* TiHfSi2 (space group P2_1/m), +2.4% biaxial strain in the (001) plane: DFT (r2SCAN) lattice constant a 5.242 Å, lattice constant b 3.786 Å, lattice constant c 6.593 Å, density 7.172 g/cm³, mean distance to the nearest neighbour 2.562 Å, shortest distance from Hf to its first shell of neighbours 2.685 Å